Simulation summary

clean W(110), Cl atom (bonded to 3 W of the surface) of reacted SiHCl3 (split into Cl2HSi (on W) and Cl (on W)), surface coverage 0.88 nm⁻² / r2SCAN ΔSCF on r2SCAN+rVV10 geometries (remark: its lab check passed, but had no case like this; other products may be lower) / Cl 2p3/2 binding energy (referenced to the Fermi level, calibrated to one measured line) 199.60 eV
the aqueous conversion of [VO2(C2H4NO2)(H2O)] (distorted trigonal bipyramidal, singlet, ligand bound by 1 amine N and 1 carboxyl O) to [VO2(C2H4NO2)(H2O)2] (octahedral, singlet, ligand bound by 1 amine N and 1 carboxyl O), balanced by liquid water; ligand, in any protonation state: glycinate / PBE0-D3(BJ)/SMD//B3LYP-D4 with no outer waters (remark: not checked against measurements) / Gibbs energy change under standard-state conditions at 25 °C 18.8 kJ mol⁻¹
gaseous AlCl(SMe), name: chloro(methanethiolato)aluminium / binary-encounter-Bethe (BEB) theory on Hartree-Fock orbitals with an ωB97M-V threshold (remark: not checked against measurements) / electron-impact TICS at 10 eV 0.357 Å² / electron-impact TICS at 12 eV 1.11 Å² / electron-impact TICS at 15 eV 2.82 Å² / electron-impact TICS at 20 eV 5.98 Å² / electron-impact TICS at 30 eV 9.89 Å² / electron-impact TICS at 50 eV 12.6 Å²
As–Pt pair (neutral atoms, isolated), lowest-energy electronic solution found, vs. two non-interacting atoms / scalar-relativistic Hartree-Fock (remark: not checked against measurements; lacks spin-orbit coupling, which matters here) / pair potential V(r) at r = 1.8 Å 3.246 eV / pair potential V(r) at r = 2 Å 0.519 eV
the gas-phase dissociative electron attachment e⁻ + CrO2Cl → CrO2 + Cl⁻ / CCSD(T)//ωB97X-D3(BJ) (remark: not checked against measurements; some of this molecule's thresholds have a large triples correction; spin-contaminated) / thermochemical onset at 0 K 0.17 eV
molybdenum (space group Im-3m), free-standing (110) slab, 0.67 nm thick,, thickness: 3 atomic layers, top-side adsorbate: ordered H at 7.1 atoms/nm², temperature: 300 K, transport direction: [1-1-1] / PBEsol on rescaled r2SCAN geometries (remark: not checked against measurements) / width-normalised ballistic conductance for a chemical potential shift of -0.2 eV 11.7 G₀/nm / width-normalised ballistic conductance for a chemical potential shift of -0.1 eV 10.9 G₀/nm / width-normalised ballistic conductance for a chemical potential shift of +0.1 eV 12.6 G₀/nm / width-normalised ballistic conductance for a chemical potential shift of +0.2 eV 13.0 G₀/nm
diamond cubic elemental silicon (space group Fd-3m), N_Si–B_Si complex, charge -1, spin 1/2, about C3v symmetry, nucleus: Si with 4 Si at 2.36 to 2.39 Å, 8.16 Å from the atom with the most spin, mean of 6 alike / HSE06 (remark: sensitive to the k-mesh) / Voronoi spin population of the atom 0.002 electrons / local s-channel spin population (PAW-sphere projection) 0.001 electrons
B20 cobalt monosilicide, at the r2SCAN equilibrium geometry / r²SCAN / ρ₀λ product (constant mean free path approximation) 114 ×10⁻¹⁶ Ω m²
a shorted capacitor of tetragonal (P4mm) PbTiO3 (001) between RuO2-ended SrRuO3(001) electrodes, 17 cation planes thick, ending in PbO, at -3% biaxial strain, cubic perovskite SrRuO3 strained to fit the film, abrupt single-domain model / PBEsol with a finer k-mesh on r2SCAN+rVV10 geometries (remark: the same calculation in HSE06 missed its lab check; sensitive to spin; carriers spilled into the film in r2SCAN+rVV10, so barriers and fields reflect a pinned band edge, not the interface) / electron barrier height for polarization directed away from the interface 1.36 eV / electron injection barrier at the electrode to which the polarization points -0.24 eV / Φp (P pointing away from the interface) 0.34 eV / hole Schottky barrier height with polarization pointing toward the interface 1.94 eV
originally pristine α-quartz SiO2(0001) siloxane surface that has adsorbed 3.5 HF per square nanometer, 1.44 nm² surface cell / r2SCAN+rVV10 (remark: a rebuilt layer, which a real surface needn't reach) / change in the vacuum level from the unmodified surface, with potentials aligned deep in the slab -0.36 eV
vacuum-separated HfO2 (111) slab containing 5 cation planes and constructed from the non-centrosymmetric orthorhombic structure (space group Pca2_1), c as the polar axis, biaxial strain of -3%, no adsorbates, positive and negative faces defined by the unrelaxed slab's polarization / r2SCAN+rVV10 (remark: not checked against measurements; the film left that phase as it relaxed, and what it became depends on the search; the k-mesh can miss a band edge) / ionization energy I at the face with positive polarization charge 7.48 eV / ionisation energy I of the surface with negative bound charge 7.49 eV / E_vac − E_CBM at the positive polar face 2.64 eV / EA (negative polar face) 2.65 eV / calculated electronic band gap (counting any surface states) 4.84 eV
amorphous InGaZnO4 bearing 6.9 OH groups per square nanometer, surface Ga atom (bonded to 4 O, and to O of the adsorbate; 2.6 Å below the adsorbate-free surface's top heavy atom) beside intact adsorbed EtOH, surface coverage 0.86 nm⁻² / HSE06 ΔSCF on r2SCAN+rVV10 geometries (remark: its lab check passed, but had no case like this; one small patch, and a learned potential made the glass; the surface is metastable, as it has a lower form; its calibration, in a metal, may not carry over) / BE(Ga 2p3/2) relative to E_vac of the surface prior to adsorption (single-line experimental calibration) 1122.38 eV
reaction [Hf(HO2)(O2)(OH)3(H2O)]²⁻ + H2O2 ⇌ [Hf(HO2)2(O2)(OH)2]²⁻ + 2 H2O in aqueous solution, ligand, in any protonation state: peroxide / ωB97M-V/SMD//B3LYP-D4 with no outer waters (remark: not checked against measurements, and ωB97M-V/SMD's mean absolute error on binding constants is 8.1 log units) / log K at 25 °C 3.3 / standard Gibbs energy of reaction (ΔrG°) at 25 °C -18.7 kJ mol⁻¹
SrTiO3 (perovskite), +3% biaxially strained (110) film, Cc structure / LDA (remark: not checked against measurements) / strain energy E_strain relative to the zero-stress cell 100.5 meV per formula unit / avg. in-plane stress (tensile +, compressive −) 8.7 GPa
bare Rh(111), surface Rh atom (bonded to 9 Rh, and to C of the adsorbate; 0.1 Å above the adsorbate-free surface's top heavy atom) beside intact adsorbed acetone, coverage 1.01 per nm² / PBEsol ΔSCF on r2SCAN+rVV10 geometries / Rh 3d5/2 binding energy (referenced to the Fermi level, calibrated to one measured line) 306.94 eV / EB(Rh 3d5/2) − EB(substrate Rh 3d5/2) -0.28 eV
rock salt magnesium monoxide, N_O–F_O complex, global-minimum configuration found for each charge state / r²SCAN (remark: not checked against measurements) / P_min (q = 0), lowest principal value of the elastic dipole tensor Pij (P > 0 for expansion) 5.2 eV / intermediate principal elastic dipole component, charge 0 (sign convention: positive = expansive) 5.4 eV / highest principal component of the elastic dipole tensor, P_max (charge state 0, positive for expansion of the host) 5.8 eV
gaseous BuPO3H2, name: butylphosphonic acid / B2GP-PLYP-D3(BJ)//ωB97X-D3(BJ) / first vertical ionization energy 10.84 eV
the gas-phase silylation SiH3N(CH3)2 + SiHCl3 → SiH3SiCl3 + HN(CH3)2 / PW6B95-D3(BJ)//ωB97X-D3(BJ) (remark: not checked against measurements; DFT didn't confirm the whole path) / enthalpy change at 298 K from the separated reactants to the singlet activated complex of step 1 of 2 110.4 kJ mol⁻¹
TiO2:Sc (rutile, 2 Sc_Ti + 1 V_O in 8 f.u.), (101) film commensurately strained to a RuO2 substrate, minimum-energy configuration among those examined, P1, ideal rutile crystal axes, single domain, 0 K, all strains held constant / LDA (remark: the same calculation in r2SCAN+rVV10 missed its lab check; undoped rutile TiO2 comes out much too soft) / out-of-plane dielectric constant between fields of ±1 MV/cm 42.2 / polarisation response to a 1 MV/cm field normal to the film, in the less polarisable sense 3.60 μC cm⁻² / volumetric energy storage density (ESD) at 1 MV/cm across the film thickness in the stiffer bias polarity 1.79 J/cm³
carborundum (space group F-43m), Hf_Si at the ISF on the (111) plane, in the q = 0 charge state / r2SCAN (VASP) / relaxation volume at a bulk-like site far from the fault plane 10.2 Å^3
rutile SnO2 (space group P42/mnm), interstitial H / DD-RSH-CAM / shortest H–O bond length, q = +1 0.96 Å
aqueous-phase B–F bond cleavage in [B(OH)3-F]⁻ by H2O with assistance from HF, with 3 extra water molecules treated explicitly, 1 mol L⁻¹ etchant, via a dissociative pathway / ωB97M-V/SMD//B3LYP-D4 (remark: this method missed its lab check) / Δ‡G at 25 °C (greatest increase from the reactants or any preceding local minimum) 34.8 kJ mol⁻¹ / log10 of the Eyring rate constant per bond (s⁻¹) at 25 °C and 1 M etchant 6.7 / log10 of the dilute-limit bimolecular TST rate constant per bond in M⁻¹ s⁻¹ at 25 °C 6.7
clean Ru(0001), C atom (in C4H12N2Si; bonded to 3 H and N; one of 4 alike) of reacted SiH2(NMe2)2 (split into C4H13N2Si (on Ru) and H (on Ru)), surface coverage 0.99 nm⁻² / PBEsol ΔSCF on r2SCAN+rVV10 geometries (remark: its lab check passed, but had no case like this; other products may be lower; the hole is probably overscreened in this small cell; a charge-transfer final state, so the main line may lie higher) / C 1s binding energy (referenced to the Fermi level, calibrated to one measured line) 285.62 eV
tmm adsorbed on Si-terminated tetragonal MoSi2(112), tmm: trimethylenemethane / rev-vdW-DF2 (remark: this method missed its lab check) / reaction energy of formation from gaseous CH4 and gaseous H2 2.74 eV